dissociation of adsorbed TiBr2 into TiBr* and Br* on Si-terminated C54 TiSi2(111) was studied in harmonic transition-state theory on rev-vdW-DF2 (remark: this method missed its lab check on barriers), where its log10(kf/s⁻¹) at 200 °C equals 8.8, its log10(kf/s⁻¹) at 300 °C equals 9.4, its log10(kf/s⁻¹) at 400 °C equals 9.8 and its common logarithm of the rate constant of the back reaction in s⁻¹ per site, at 300 °C and unit coverages equals 10.9.
Sn-substitutional Mg in freestanding ML 1T-SnS2 was studied in dielectric-dependent range-separated hybrid r2SCAN, where its most stable charge state for EF at midgap equals 0.00 e, its most positive thermodynamically stable charge equals 1 e and its lower end of the range of stable charges equals -2 e.
Within r²SCAN, tantalum on a copper site at a coherent twin boundary (CTB) on (111) in Cu (copper) [Fm-3m, cubic] (remark: this method missed its lab check) is found to have a change in fault energy per 1% of sites, estimated for a dilute random solid solution of 1.1 mJ/m².
N occupying the oxygen site in a-Ga2O3 (on a threefold-coordinated O site with Ga neighbors at 1.90, 1.90 and 1.98 Å in the pristine host) was studied in HSE (remark: a learned potential made the glass; not checked against measurements, and a related check on crystals missed; a single hole may be bound too weakly; one site in one model), where its effective correlation energy U_eff equals 0.62 eV.
An O atom (bonded to 3 In and 1 Zn; 2.43 Å from the defect) at interstitial H (charge -1; as H on metal; nearest metals In at 1.8 Å, In at 2.0 Å, In at 2.9 Å, In at 2.9 Å and In at 3.0 Å) in amorphous ternary oxide containing indium and zinc in a mole ratio of 1 to 1 was studied in r²SCAN (remark: not checked against measurements; a learned potential made the glass; usually not the lowest form at this charge; without the cell's charged background, about 0.2 eV higher per unit of positive charge; with the core hole its sign may differ), where its initial-state oxygen 1s core-electron binding energy minus its mean value in the film without defects equals -0.40 eV and its O 1s binding energy shift in the initial-state approximation, relative to the same atom without the defect equals -0.12 eV.
Within RPBE, the Al vacancy in RuAl (ruthenium aluminide) [Pm-3m, cubic] (remark: not checked against measurements; its lowest form is Ru vacancy plus Ru on Al's site; uses lower magnetic states in which it wasn't relaxed) is found to have a pair binding energy for Ru vacancy and Ru on Al's site (positive = bound) of 0.09 eV.
the gas-phase dissociative electron attachment e⁻ + GeCl3(NHtBu) → GeCl2(NHtBu)⁻ + Cl was studied in ωB97M-V//ωB97X-D3(BJ) (remark: not checked against measurements), where its thermodynamic threshold (T = 0 K) equals 0.72 eV.
Within LAK on r2SCAN geometries, an In atom (bonded to 5 O at 2.05 to 2.32 Å) in amorphous In-Ga-Zn oxide (In:Ga:Zn = 5:1:3) (defect-free, quenched sample 1) (remark: such values missed their lab check, which had only other elements; a learned potential made the glass) is found to have a ¹¹⁵In quadrupole coupling C_Q (eQV_zz/h) of 309 MHz.
gaseous W(N2) (name: (dinitrogen)tungsten) was studied in ωB97M-V//ωB97X-D3(BJ) (remark: a ground state's spin is unsure; spin-contaminated), where its energy change on structural relaxation of the anion after vertical electron attachment equals -0.09 eV.
Within a collision-limit estimate on r2SCAN-D4//PBE0-D3(BJ), the gas-phase reaction Ta(CF3)Cl4 → Ta(CF3)Cl3 + Cl (remark: not checked against measurements) is found to have a log10 of an upper bound on the high-pressure rate constant in s⁻¹ at 200 °C of -24.0, a log10 of an upper bound on the high-pressure rate constant in s⁻¹ at 300 °C of -16.8 and a log10 of an upper bound on the high-pressure rate constant in s⁻¹ at 400 °C of -11.8.
Si2Cl6 adsorbed on a full inhibitor layer of butanethiol (bound by BuSH → C4H9* + S* + ½ H2; 2.7 per nm²) on bare W(110) (1.48 nm² cell, gas at 10 Pa) was studied in transition-state theory on optB88-vdW//r2SCAN+rVV10 (remark: not checked against measurements; with estimated vibrations), where its log10 of the equilibrium fractional coverage by the intact molecule at 400 °C, ignoring reactions equals -7.4.
the gas-phase dissociative ionization e⁻ + SiMe2(NiPr2) → SiMe(NiPr2) + CH3⁺ + 2 e⁻ was studied in B2GP-PLYP-D3(BJ)//ωB97X-D3(BJ) (remark: not checked against measurements), where its thermodynamic threshold (T = 0 K) equals 11.79 eV.
Within optB88-vdW//r2SCAN+rVV10, the reaction AcOH → OAc* + H* (by O-H scission; AcOH = acetic acid) on clean Pt(111) surface (1.07 nm² of surface per supercell) (remark: r2SCAN+rVV10 missed its lab check on barriers; its electronic state is in doubt) is found to have an activation energy Ea referenced to the adsorbed state of 0.59 eV and a transition-state level, with the zero of energy at the separated reactants of -0.10 eV.
The reaction Mo(PhEt)2 → C16H19Mo* + H* (by C-H scission; Mo(PhEt)2 = bis(ethylbenzene)molybdenum) at a full inhibitor layer of bis(dimethylamino)dimethylsilane (bound by SiMe2(NMe2)2 → SiC6H17N2* + ½ H2; 2.0 per nm²), less one molecule per cell, on bare Mo(110) (1.54 nm² cell, gas at 10 Pa) was studied in transition-state theory on optB88-vdW//r2SCAN+rVV10 (remark: not checked against measurements; a by-product's leaving isn't counted; a spectator ligand has slipped on or left its metal; a structure isn't fully relaxed; assumes that the H is carried off; with estimated vibrations), where its log10(net TOF / s⁻¹) at 150 °C, without competing reactions equals 4.2, its log10(net TOF / s⁻¹) at 250 °C, without competing reactions equals 4.1 and its log10(net TOF / s⁻¹) at 350 °C, without competing reactions equals 4.1.
an O vacancy in amorphous In-Ga-Zn oxide (In:Ga:Zn = 1:1:2) (mean over sites) was studied in DD-PBE0 + transition-state theory with r2SCAN prefactors (remark: a learned potential made the glass; not checked against measurements), where its log10(k/s⁻¹) for the lowest-barrier vacancy jump at 100 °C, q = +2 equals 3.6, its log10(k/s⁻¹) for the lowest-barrier vacancy jump at 250 °C, q = +2 equals 6.4 and its log10(k/s⁻¹) for the lowest-barrier vacancy jump at 400 °C, q = +2 equals 7.9.
A suspended (100)-oriented film, 1.33 nm in thickness, of Rh (rhodium) [Fm-3m, cubic] (thickness of 7 atomic planes) was studied in r²SCAN (remark: this method missed its lab check on elements' work functions), where its workfunction ϕ equals 5.08 eV.
A P-on-In antisite defect in zinc-blende indium phosphide [F-43m, cubic] (charge +2, Td symmetry, atom: the defect's P, with 4 P as neighbours) was studied in r²SCAN (remark: further local modes may be missing), where its highest single-atom vibrational wavenumber with all other atoms frozen equals 320 1/cm, its Einstein-oscillator wavenumber ν̃_E for one atom vibrating along its second-stiffest axis in an otherwise rigid lattice equals 320 1/cm and its single-atom vibrational frequency in the softest direction with all other atoms frozen equals 320 1/cm.
Within HSE06 (relaxed in HSE06) + transition-state theory with r2SCAN prefactors, an O vacancy holding one H in amorphous In-Sn-Zn oxide (In:Sn:Zn = 3:1:2) (mean over sites) (remark: a learned potential made the glass; not checked against measurements; in r2SCAN it would probably ionise first at some sites) is found to have a log10(k/s⁻¹) of the lowest-barrier metal-to-metal H hop at 100 °C, q = +1 of -6.6, a log10(k/s⁻¹) of the lowest-barrier metal-to-metal H hop at 250 °C, q = +1 of -1.0 and a log10(k/s⁻¹) of the lowest-barrier metal-to-metal H hop at 400 °C, q = +1 of 2.2.
Within r²SCAN, an O atom (neighbours Ga at 1.90 Å (which has 4 O), Ga at 1.96 Å (4 O), In at 2.27 Å (5 O), In at 2.32 Å (5 O); 2.5 Å from the defect) at an O vacancy (charge +2; the missing O was bonded to 1 In and 2 Ga; nearest metals In at 2.1 Å, Ga at 2.2 Å, Ga at 2.3 Å, Ga at 2.7 Å and Ga at 3.2 Å) in amorphous ternary oxide containing indium and gallium in a mole ratio of 1 to 1 (remark: not checked against measurements; a learned potential made the glass; includes a lasting rearrangement of the glass; without the cell's charged background, about 0.2 eV higher per unit of positive charge; with the core hole its sign may differ) is found to have an initial-state oxygen 1s core-electron binding energy minus its mean value in the film without defects of 0.88 eV and an O 1s binding energy shift in the initial-state approximation, relative to the same atom without the defect of 0.92 eV.
Within r²SCAN, wz-Al0.83Sc0.17N with a cation-site Y concentration of 12.5% (0 GPa, Al34Sc8Y6N48 quasirandom supercell, single configuration) (remark: the same calculation in r2SCAN+rVV10 missed its lab check) is found to have an electromechanical coupling coefficient k_t² of 15.5 %.
Within TASK on r2SCAN geometries, Si3Ge (P-4m2) with Al on 2.08% of the Si sites (7.5×10²⁰ cm⁻³) (ordered alloy, periodic array of neutral dopants, site beside 2 Si and 2 Ge, at the undoped r2SCAN lattice, site symmetry mm2, no spin-orbit coupling) (remark: not checked against measurements; another form is close in energy, and other methods may prefer it) is found to have an energy of the conduction valley at 0.33 of the way from Γ to Z relative to the band edge (undoped host) of 0.254 eV and a change on doping in the energy of the conduction valley at 0.33 of the way from Γ to Z relative to the band edge of 0.002 eV.
Within r2SCAN-D4//ωB97X-D3(BJ), gaseous BCl2(NEt2) (name: dichloro(diethylamino)borane) (remark: not checked against measurements; the ion is at best metastable) is found to have a vertical detachment energy of the anion of 0.74 eV.
Within HSE06 ΔSCF on r2SCAN+rVV10 geometries, a C atom (in C8H21HfN2O2; bonded to 3 H and N; one of 2 alike) of the adsorbed product of the step O-Hf(NEtMe)3* + glycol → O-Hf(NEtMe)2(OCH2CH2OH)* + HNEtMe (earlier: Hf(NEtMe)4 binds at O-H and loses NEtMe as HNEtMe) on (101) face of alpha-cristobalite SiO2 carrying 4.9 hydroxyls per square nanometre as single silanols (adsorbed at an areal density of 0.61/nm²) (remark: not checked against measurements; the product may have lower forms) is found to have a C 1s core-level shift relative to C bonded to 3 H and one N in gas-phase Hf(NEtMe)4 of 0.17 eV.
Within r2SCAN-D4//ωB97X-D3(BJ), the gas-phase dissociative ionization e⁻ + SiMe2(OiPr) → SiMe2⁺ + OiPr + 2 e⁻ (remark: not checked against measurements) is found to have a thermodynamic threshold (T = 0 K) of 11.41 eV.
Within transition-state theory with Eckart tunneling on ωB97M-V//ωB97X-D3(BJ), the gas-phase reaction SiCl(CH3)3 + Si(OOH)(OSiH3)3 → Si(CH3)3(OOSi(OSiH3)3) + HCl (second reactant: a molecular model of a hydroperoxide; surface modeled: silica) (remark: not checked against measurements) is found to have a log₁₀ reaction probability per collision (100 °C, high-pressure limit) of -21.0, a log₁₀ reaction probability per collision (200 °C, high-pressure limit) of -18.1, a log₁₀ reaction probability per collision (300 °C, high-pressure limit) of -16.2 and a log₁₀ reaction probability per collision (400 °C, high-pressure limit) of -14.9.
Within r²SCAN, a C dangling bond (backed by three Si, a C adatom over a second-layer C) near the interface of SiO2 on the polar faces of 4H-SiC (0.4 Å into the amorphous SiO2 from interface 1, the Si face (0001) of 4H-SiC against SiO2) (remark: one site in one model; shallow levels aren't counted) is found to have a stable charge state at the VBM of 4H-SiC of 1 e and a q at EF = E_CBM (4H-SiC) of 0.00 e.
Within ωB97M-V//ωB97X-D3(BJ), the gas-phase dissociative electron attachment e⁻ + Si(nBu)Cl2 → Si(nBu)Cl⁻ + Cl (remark: not checked against measurements) is found to have a thermodynamic threshold (T = 0 K) of 2.50 eV.
Within r²SCAN, a Cu atom occupying a Hf lattice site in monoclinic hafnium oxide [P2_1/c, monoclinic] (M_tot = 2 μ_B at q = -1, M_tot = 1 μ_B at q = -2, metastable state at q = -2) (remark: the spin is unsure; such energies were too low in their lab check) is found to have a vertical emission energy for radiative capture of an electron by the defect in charge state -1 of 2.18 eV and a vertical optical transition energy for electron ionization at q = -2 of 3.84 eV.
Within ωB97M-V/SMD//B3LYP-D4, the second transition state in the aqueous oxidation of the Si-H bond of Si(GeH3)2(OH)-H (a cluster model of SiGe) by H2O2 (3 further explicit waters, etchant at 1 mol/L, multistep oxidation; at this point: H-O forms, Si-H breaks, O-O breaks and H transfer) is found to have a Wiberg bond index of the Si–H bond to the leaving group of 0.68, an intrinsic atomic orbital partial charge on the central silicon atom of 0.98 e and an intrinsic atomic orbital (IAO) charge of the departing hydrogen of -0.15 e.
the elementary step Al(CH3)ClF* + * → Al(CH3)F* + Cl* on Al3Ta(110) with Al termination was studied in RPBE//rev-vdW-DF2, where its forward activation barrier from the adsorbed reactant equals 0.53 eV and its transition-state energy relative to the gas-phase reactant equals -0.76 eV.
a Pca2_1 ZrO2 (111) slab in vacuum (5 cation layers) (polar axis along c, clean surfaces) was studied in r2SCAN+rVV10 (remark: not checked against measurements; includes the effect of the field from its faces' net charge), where its surface excess stress per side of the slab, parallel to the 7.17 Å cell axis (negative if compressive) equals 2.86 N/m, its excess in-plane normal force per unit width per face perpendicular to the 7.17 Å cell edge (positive in tension) equals 2.65 N/m and its magnitude of the excess stress σxy per face (x along the 7.17 Å cell edge) equals 0.42 N/m.
the aqueous cleavage of the Si-N bond of Si(NH2)3-NHSiH3 (a cluster model of silicon nitride) by water (helped by NH4⁺) (3 further explicit waters, etchant at 1 mol/L, associative path) was studied in ωB97M-V/SMD//B3LYP-D4 (remark: this method missed its lab check), where its electronic energy of the pre-reaction complex with respect to the separated reactants equals -47.2 kJ/mol, its relative electronic energy of TS1 (Si–O formation and H transfer, separated reactants set to zero) equals -21.0 kJ/mol, its electronic energy ΔE of the first intermediate (an adduct) with the separated reactants as zero equals -85.1 kJ/mol, its electronic energy of the second transition state (hydrogen transfer) with respect to the isolated reactants equals -60.8 kJ/mol, its electronic energy of the adduct intermediate IM2 with respect to the separated reactants equals -102.9 kJ/mol and its E_elec(TS3, H transfer) − ΣE_elec(isolated reactants) equals -78.9 kJ/mol.